Simulation summary

According to DFT (r2SCAN), an O atom (bonded to 3 In and 1 Ga at 1.82 to 2.49 Å) in amorphous In-Ga mixed oxide with a molar In-to-Ga ratio of 1:2 (pristine, quenched model 1) (remark: such values missed their lab check; a learned potential made the glass) has a C_Q(¹⁷O) of -1.51 MHz and a quadrupole asymmetry parameter η of 0.41.
At the r²SCAN+rVV10 level, Ti-doped polar orthorhombic Hf0.5Zr0.5O2 (Pca2₁) with Ti on 12.5% of cation sites (zero external stress, one Hf14Zr14Ti4O64 SQS supercell, one domain, index 1 for the long axis and 3 for the polar axis, pointing along P relative to fluorite) (remark: not checked against measurements; functionals disagree widely) shows an effective piezoelectric coefficient d33,f of a clamped film along c of -6.18 pm/V.